{"compound": "antipolar orthorhombic (Pbca) ZrO2 doped with 12.5 cat.% Ce", "system": "epitaxially strained to the (111) plane of the polar phase at +2% biaxial strain, in its own lowest-energy orientation, single Zr28Ce4O64 SQS", "method": "r2SCAN", "remark": "not checked against measurements", "shortest cell edge in the pseudocubic setting [angstrom]": 5.158, "second-longest pseudocubic lattice parameter [angstrom]": 5.191, "longest pseudocubic lattice parameter [angstrom]": 5.351}
{"compound": "charge-compensated Be-doped HfO2, space group Pbcn (No. 60), 3.12% cation-site doping, 1.56% of O sites vacant", "system": "epitaxially strained to the (001) plane of the polar phase at -2% biaxial strain, in its own lowest-energy orientation, single Hf31BeO63 SQS", "method": "r2SCAN+rVV10", "remark": "not checked against measurements", "shortest cell edge in the pseudocubic setting [angstrom]": 4.932, "second-longest pseudocubic lattice parameter [angstrom]": 5.127, "longest pseudocubic lattice parameter [angstrom]": 5.696}
{"compound": "orthorhombic antipolar HfO2 (space group No. 61, Pbca) containing uncompensated oxygen vacancies on 1.56% of the O sublattice", "system": "Hf32O63 supercell in its lowest-energy orientation, clamped to the 0% biaxially strained (001) plane of the polar phase", "method": "r2SCAN", "remark": "not checked against measurements", "shortest cell edge in the pseudocubic setting [angstrom]": 5.007, "second-longest pseudocubic lattice parameter [angstrom]": 5.029, "longest pseudocubic lattice parameter [angstrom]": 5.244}
{"compound": "antipolar orthorhombic (Pbca) Hf0.5Zr0.5O2 with Lu on 6.25% of the cation sites and compensating vacancies on 1.56% of the O sites", "system": "clamped to the polar phase's (111) plane at -2% biaxial strain, in its own lowest orientation, one quasi-random Hf15Zr15Lu2O63 cell", "method": "r2SCAN", "remark": "not checked against measurements", "shortest cell edge in the pseudocubic setting [angstrom]": 5.001, "second-longest pseudocubic lattice parameter [angstrom]": 5.072, "longest pseudocubic lattice parameter [angstrom]": 5.219}
{"compound": "magnesium and tungsten co-doped tetragonal-phase Hf0.5Zr0.5O2 (P42/nmc), at 6.25% and 6.25% of cation sites, respectively", "system": "0 GPa, Hf14Zr14Mg2W2O64 quasirandom supercell, single configuration", "method": "PBEsol", "remark": "not checked against measurements; the tetragonal cell is distorted, and is tetragonal only on average", "shortest cell edge in the pseudocubic setting [angstrom]": 5.051, "second-longest pseudocubic lattice parameter [angstrom]": 5.060, "longest pseudocubic lattice parameter [angstrom]": 5.228}
{"compound": "Gd-substituted Pbca Hf0.25Zr0.75O2 (antipolar orthorhombic), Gd/(all cations) = 12.5%, compensating O vacancy site fraction = 3.12%", "system": "0 GPa, Zr21Hf7Gd4O62 quasirandom supercell, single configuration", "method": "LDA", "remark": "not checked against measurements", "shortest cell edge in the pseudocubic setting [angstrom]": 5.050, "second-longest pseudocubic lattice parameter [angstrom]": 5.096, "longest pseudocubic lattice parameter [angstrom]": 5.189}
{"compound": "Y-substituted Pbca ZrO2 (antipolar orthorhombic), Y/(all cations) = 12.5%, compensating O vacancy site fraction = 3.12%", "system": "epitaxially strained to the (001) plane of the polar phase at +2% biaxial strain, in its own lowest-energy orientation, single Zr28Y4O62 SQS", "method": "r2SCAN+rVV10", "remark": "not checked against measurements", "shortest cell edge in the pseudocubic setting [angstrom]": 5.011, "second-longest pseudocubic lattice parameter [angstrom]": 5.203, "longest pseudocubic lattice parameter [angstrom]": 5.388}